According to DD-PBE0 on HSE06 geometries, a vacancy–titanium defect pair (VO–TiHf) in ferroelectric orthorhombic HfO₂ (charge -2, spin 1, on the O site with 4 Hf at a mean 2.18 Å, about C1 symmetry, nucleus: Hf with 6 O at 2.06 to 2.22 Å, 3.21 Å from the atom with the most spin) (remark: the electron may be partly the host's own) has a Voronoi spin population of the atom of 0.028 electrons.

At the r²SCAN on HSE06 geometries level, ruthenium at an interstitial site (Ruᵢ) in sapphire (Al₂O₃) (charge +3, spin 1/2, about C1 symmetry, nucleus: Al with 6 O at 1.85 to 1.99 Å, 3.37 Å from the atom with the most spin, the higher in isotropic coupling's size of 2 such) shows a Voronoi spin population of the atom of 0.004 electrons.

At the DD-PBE0 on HSE06 geometries level, a tellurium–gold defect pair (TeSi–AuSi) in diamond cubic Si (charge 0, spin 1/2, about Cs symmetry, nucleus: Si with 4 Si at 2.32 to 2.36 Å, 3.84 Å from the atom with the most spin, mean of 2 alike) shows a Voronoi spin population of the atom of 0.019 electrons.

According to DD-PBE0 on HSE06 geometries, Ti on La's site in hexagonal La2O3 in P-3m1 (charge +2, spin 1/2, about Cs symmetry, nucleus: La with 7 O at 2.31 to 2.69 Å, 2.67 Å from the atom with the most spin) has a Voronoi spin population of the atom of 0.012 electrons.

According to DD-PBE0 on HSE06 geometries, a vacancy–phosphorus defect pair (VSi–PSi) in 3C-SiC (3C polytype, charge 0, spin 3/2, about Cs symmetry, nucleus: Si with 4 C at 1.83 to 1.92 Å, 4.91 Å from the atom with the most spin, mean of 2 alike) has a Voronoi spin population of the atom of 0.009 electrons.

According to PBEsol on HSE06 geometries, a fluorine–fluorine defect pair (FO–FO) in ordered Hf₀.₅Zr₀.₅O₂ in #7 (polar orthorhombic phase, Hf and Zr in alternate (001) planes, charge +1, spin 1/2, on the O site with 1 Hf and 2 Zr at a mean 2.11 Å and the O site with 2 Hf and 1 Zr at a mean 2.11 Å, about C1 symmetry, nucleus: F with 2 Zr at 2.18 to 2.30 Å, 1 Hf at 2.23 Å and 1 O at 2.47 Å, part of the defect, 2.18 Å from the atom with the most spin) (remark: this charge is never the stable one) has a Voronoi spin population of the atom of 0.022 electrons.

At the DD-PBE0 on HSE06 geometries level, a vacancy–germanium defect pair (VN–GeAl) in wurtzite AlN (charge -1, spin 1/2, about Cs symmetry, nucleus: Al with 4 N at 1.89 to 1.90 Å, 3.27 Å from the atom with the most spin, mean of 2 alike) (remark: this charge is never the stable one) shows a Voronoi spin population of the atom of 0.006 electrons.

At the HSE level, a phosphorus–boron defect pair (PSi–BSi) in zircon-type HfSiO₄ (charge +1, spin 1/2, about Cs symmetry, nucleus: Si with 4 O at 1.62 to 1.63 Å, 3.22 Å from the atom with the most spin) shows a Voronoi spin population of the atom of 0.000 electrons.

At the DD-PBE0 on HSE06 geometries level, a titanium–silicon defect pair (TiZr–SiZr) in monoclinic ZrO₂ in #14 (charge +1, spin 1/2, about C1 symmetry, nucleus: Ti with 6 O at 1.81 to 2.29 Å, part of the defect, 4.85 Å from the atom with the most spin) (remark: a lower, rearranged state exists) shows a Voronoi spin population of the atom of 0.000 electrons.

According to HSE, a fluorine–boron defect pair (Fᵢ–B_Ge) in zinc-blende Si₀.₅Ge₀.₅ (an ordered alloy, charge -1, spin 1/2, about Cs symmetry, nucleus: Si with 4 Ge at 2.36 to 2.41 Å, 2.36 Å from the atom with the most spin, mean of 2 alike) (remark: this charge is never the stable one; probably depends on the cell's size) has a Voronoi spin population of the atom of 0.045 electrons, a net s-electron spin within the atom's projector augmented-wave sphere of 0.008 electrons, a PAW-sphere p spin population of the atom of 0.008 electrons and an atomic d spin population ρd (PAW sphere) of 0.003 electrons.

According to PBEsol on HSE06 geometries, a hydrogen–tellurium defect pair (Hᵢ–Te_P) in zinc-blende GaP (charge +1, spin 1/2, about Cs symmetry, nucleus: P with 4 Ga at 2.36 to 2.37 Å, 2.36 Å from the atom with the most spin, mean of 2 alike) (remark: this charge is never the stable one) has a Voronoi spin population of the atom of 0.039 electrons.